Calculated properties

Q: What does scalar-relativistic PBE0 give for a single gas-phase pair of neutral Be and Cr atoms (lowest electronic state found, relative to the separate atoms) (remark: not checked against measurements)?
A: The interaction energy (0.7 Å apart) is 84.27 eV, the interaction energy (0.8 Å apart) is 49.57 eV, the interaction energy (0.9 Å apart) is 29.89 eV, the interaction energy (1 Å apart) is 19.01 eV, the interaction energy (1.1 Å apart) is 13.05 eV and the interaction energy (1.2 Å apart) is 9.223 eV.

Q: What does scalar-relativistic r2SCAN give for a single gas-phase pair of neutral Mg and Cr atoms (lowest electronic state found, relative to the separate atoms) (remark: not checked against measurements)?
A: The interaction energy (1 Å apart) is 64.13 eV, the interaction energy (1.1 Å apart) is 42.11 eV, the interaction energy (1.2 Å apart) is 27.92 eV, the interaction energy (1.3 Å apart) is 19.13 eV, the interaction energy (1.4 Å apart) is 13.36 eV and the interaction energy (1.5 Å apart) is 9.579 eV.

Q: What does scalar-relativistic r2SCAN give for a single gas-phase pair of neutral Si and Ar atoms (lowest electronic state found, relative to the separate atoms) (remark: not checked against measurements)?
A: The interaction energy (0.15 Å apart) is 9123.2 eV, the interaction energy (0.2 Å apart) is 5265.7 eV, the interaction energy (0.25 Å apart) is 3311.8 eV, the interaction energy (0.3 Å apart) is 2248.5 eV, the interaction energy (0.35 Å apart) is 1631.6 eV and the interaction energy (0.4 Å apart) is 1192.4 eV.

Task: estimate the scalar-relativistic ωB97M-V result for a single gas-phase pair of neutral Be and Ne atoms (lowest electronic state found, relative to the separate atoms) (remark: not checked against measurements).
Answer: interaction energy (0.05 Å apart) 8352.8 eV, interaction energy (0.07 Å apart) 5366.2 eV, interaction energy (0.1 Å apart) 3236.2 eV, interaction energy (0.125 Å apart) 2290.3 eV, interaction energy (0.15 Å apart) 1688.0 eV and interaction energy (0.2 Å apart) 995.8 eV

Task: estimate the scalar-relativistic r2SCAN result for a single gas-phase pair of neutral Y and Ir atoms (lowest electronic state found, relative to the separate atoms) (remark: not checked against measurements).
Answer: interaction energy (0.35 Å apart) 10135.3 eV, interaction energy (0.4 Å apart) 6972.3 eV, interaction energy (0.45 Å apart) 4894.8 eV, interaction energy (0.5 Å apart) 3461.6 eV, interaction energy (0.6 Å apart) 1843.7 eV and interaction energy (0.7 Å apart) 1061.4 eV

Task: estimate the scalar-relativistic ωB97M-V result for a single gas-phase pair of neutral Rb and Lu atoms (lowest electronic state found, relative to the separate atoms) (remark: not checked against measurements).
Answer: interaction energy (2.4 Å apart) 2.004 eV, interaction energy (2.6 Å apart) 1.160 eV, interaction energy (2.8 Å apart) 0.688 eV, interaction energy (3 Å apart) 0.431 eV and interaction energy (3.25 Å apart) 0.180 eV

Q: What does scalar-relativistic MP2 give for a single gas-phase pair of neutral K and Y atoms (lowest electronic state found, relative to the separate atoms) (remark: not checked against measurements)?
A: The interaction energy (0.4 Å apart) is 2603.5 eV, the interaction energy (0.45 Å apart) is 1846.5 eV, the interaction energy (0.5 Å apart) is 1350.8 eV, the interaction energy (0.6 Å apart) is 788.1 eV, the interaction energy (0.7 Å apart) is 495.4 eV and the interaction energy (0.8 Å apart) is 321.2 eV.

Q: What does scalar-relativistic PBE0 give for an isolated pair of neutral Pd and Ag atoms (lowest electronic state found, relative to the separate atoms) (remark: not checked against measurements)?
A: The interaction energy (1.4 Å apart) is 40.36 eV, the interaction energy (1.5 Å apart) is 25.85 eV, the interaction energy (1.6 Å apart) is 16.24 eV, the interaction energy (1.8 Å apart) is 5.861 eV, the interaction energy (2 Å apart) is 1.477 eV and the interaction energy (2.2 Å apart) is -0.338 eV.

Q: What does scalar-relativistic PBE0 give for a single gas-phase pair of neutral Al and Hg atoms (lowest electronic state found, relative to the separate atoms) (remark: not checked against measurements)?
A: The interaction energy (1.2 Å apart) is 54.54 eV, the interaction energy (1.3 Å apart) is 36.04 eV, the interaction energy (1.4 Å apart) is 24.00 eV, the interaction energy (1.5 Å apart) is 16.05 eV, the interaction energy (1.6 Å apart) is 10.72 eV and the interaction energy (1.8 Å apart) is 4.618 eV.

Task: estimate the scalar-relativistic LDA result for a single gas-phase pair of neutral Na and Ti atoms (lowest electronic state found, relative to the separate atoms) (remark: not checked against measurements).
Answer: interaction energy (1.5 Å apart) 6.472 eV, interaction energy (1.6 Å apart) 4.185 eV, interaction energy (1.8 Å apart) 1.694 eV, interaction energy (2 Å apart) 0.446 eV, interaction energy (2.2 Å apart) -0.286 eV and interaction energy (2.4 Å apart) -0.714 eV

Q: What does scalar-relativistic MP2 give for a single gas-phase pair of neutral Ni and Xe atoms (lowest electronic state found, relative to the separate atoms) (remark: not checked against measurements; far from CCSD(T), as second order isn't enough)?
A: The interaction energy (1.5 Å apart) is 13.64 eV, the interaction energy (1.6 Å apart) is 7.529 eV, the interaction energy (1.8 Å apart) is 1.084 eV and the interaction energy (2 Å apart) is -1.261 eV.

Q: What does scalar-relativistic LDA give for an isolated pair of neutral Mn and Ge atoms (lowest electronic state found, relative to the separate atoms) (remark: not checked against measurements)?
A: The interaction energy (2 Å apart) is -2.717 eV and the interaction energy (2.2 Å apart) is -3.081 eV.